{"compound": "orthorhombic Nb5Cu", "space_group": "Cmmm", "method": "rev-vdW-DF2", "density of states within about 0.2 eV of the Fermi energy [states/eV per atom]": 1.086}
{"compound": "tetragonal VAu4", "space_group": "I4/mmm", "system": "under biaxial strain of +3% in the (001) plane, other dimensions fixed", "method": "optB88-vdW", "density of states within about 0.2 eV of the Fermi energy [states/eV per atom]": 0.718}
{"compound": "tetragonal TaNbAl6", "space_group": "P4/mmm", "system": "same cell size and shape as TaNbW6", "method": "HISS", "density of states within about 0.2 eV of the Fermi energy [states/eV per atom]": 0.796}
{"compound": "tetragonal Co4Al3Ge", "space_group": "P4/mmm", "system": "-2% (001) biaxial strain", "method": "PBEsol+SOC", "density of states within about 0.2 eV of the Fermi energy [states/eV per atom]": 0.517, "maximum spin magnetic moment on a single atom [Bohr magnetons]": 0.487, "maximum absolute local orbital moment [Bohr magnetons]": 0.015}
{"compound": "Sn3S5Te", "space_group": "P3m1", "method": "revTPSS", "density of states within about 0.2 eV of the Fermi energy [states/eV per atom]": 0.165}
{"compound": "PtSi2", "space_group": "Fm-3m", "method": "WC", "density of states within about 0.2 eV of the Fermi energy [states/eV per atom]": 0.301, "Fermi-surface average of v_F [10⁵ m/s]": 6.548}
{"compound": "CoPt3", "space_group": "Pm-3m", "system": "-1.5% biaxial strain in the (001) plane", "method": "PBEsol", "density of states within about 0.2 eV of the Fermi energy [states/eV per atom]": 1.345, "Fermi-surface average of v_F [10⁵ m/s]": 3.281, "spin polarisation near the Fermi level [%]": -38.72, "maximum spin magnetic moment on a single atom [Bohr magnetons]": 1.915, "strain energy E_s [meV per atom]": 7.183, "average in-plane stress (tensile positive) [GPa]": -5.620, "measured": "unstrained CoPt3 (L1_2 ordered, Pm-3m): ordered moment 1.64 μB (for Co, bulk, chemically ordered, polarized neutron scattering)"}
{"compound": "hexagonal HfCuIn", "space_group": "P63/mmc", "method": "r²SCAN-L", "density of states within about 0.2 eV of the Fermi energy [states/eV per atom]": 0.749}
{"compound": "orthorhombic Sc3VN4", "space_group": "Cmmm", "method": "PBEsol", "density of states within about 0.2 eV of the Fermi energy [states/eV per atom]": 0.404, "spin polarisation near the Fermi level [%]": 27.86}
{"compound": "tetragonal CGe2", "space_group": "I41/amd", "method": "r2SCAN", "density of states within about 0.2 eV of the Fermi energy [states/eV per atom]": 0.092}
{"compound": "Hf3Rh", "space_group": "Fm-3m", "system": "on the lattice of Nb3Rh", "method": "BEEF-vdW", "density of states within about 0.2 eV of the Fermi energy [states/eV per atom]": 1.120, "Fermi-surface average of v_F [10⁵ m/s]": 4.149}
{"compound": "tetragonal Pt4Ag", "space_group": "I4/m", "method": "PBEsol", "density of states within about 0.2 eV of the Fermi energy [states/eV per atom]": 1.330}
{"compound": "orthorhombic VPd", "space_group": "Pmma", "system": "ε = +1.5% along [100], all other strain components zero", "method": "r2SCAN", "density of states within about 0.2 eV of the Fermi energy [states/eV per atom]": 1.230, "Fermi-surface average of v_F [10⁵ m/s]": 2.846, "strain energy E_s [meV per atom]": 3.540, "uniaxial stress (tension positive) [GPa]": 5.038}
{"compound": "tetragonal FeCo4Ge3", "space_group": "P4/mmm", "method": "HSE12s", "density of states within about 0.2 eV of the Fermi energy [states/eV per atom]": 0.339, "spin polarisation near the Fermi level [%]": -19.55, "maximum spin magnetic moment on a single atom [Bohr magnetons]": 3.580}
{"compound": "ZrZnGa2", "space_group": "P4/mmm", "system": "at 1.5 GPa", "method": "LDA+SOC", "density of states within about 0.2 eV of the Fermi energy [states/eV per atom]": 0.249, "Fermi-surface average of v_F [10⁵ m/s]": 8.855}
{"compound": "cubic TiVMoCo", "space_group": "F-43m", "method": "HSE06", "density of states within about 0.2 eV of the Fermi energy [states/eV per atom]": 0.344, "Fermi-surface average of v_F [10⁵ m/s]": 2.253}
{"compound": "L12 Pd3Au", "space_group": "Pm-3m", "method": "optB88-vdW", "density of states within about 0.2 eV of the Fermi energy [states/eV per atom]": 1.341}
{"compound": "orthorhombic La2IrNi2", "space_group": "Immm", "method": "PBEsol", "density of states within about 0.2 eV of the Fermi energy [states/eV per atom]": 0.872, "Hill-averaged shear modulus G_H [GPa]": 20.97, "VRH-averaged elastic modulus E [GPa]": 59.10, "intraband plasma frequency ω_p (isotropic average) [eV]": 3.586, "ρ × λ (directional average) [10⁻¹⁶ Ω m²]": 12.83, "ν_VRH": 0.409}
{"compound": "cubic ScHfAl4", "space_group": "F-43m", "method": "LAK", "density of states within about 0.2 eV of the Fermi energy [states/eV per atom]": 0.294}
{"compound": "monoclinic AgCdBi", "space_group": "C2/m", "method": "r2SCAN", "density of states within about 0.2 eV of the Fermi energy [states/eV per atom]": 0.212}
{"compound": "hexagonal Hf4N2AsTe", "space_group": "P-6m2", "system": "same cell size and shape as Hf4C2AsTe", "method": "BEEF-vdW", "density of states within about 0.2 eV of the Fermi energy [states/eV per atom]": 0.439}
{"compound": "La2Zn2GeSn", "space_group": "P-6m2", "method": "AM05+SOC", "density of states within about 0.2 eV of the Fermi energy [states/eV per atom]": 0.763}
{"compound": "tetragonal Mg3Sc2Au2Zn", "space_group": "P-4m2", "method": "r2SCAN", "density of states within about 0.2 eV of the Fermi energy [states/eV per atom]": 0.462}
{"compound": "trigonal Lu3Zr2N4", "space_group": "P-3m1", "method": "PBEsol", "density of states within about 0.2 eV of the Fermi energy [states/eV per atom]": 0.383, "Hill-averaged shear modulus G_H [GPa]": 62.95, "VRH-averaged elastic modulus E [GPa]": 167.6, "C11 [GPa]": 350.8, "C12 [GPa]": 89.83, "C13 [GPa]": 79.36}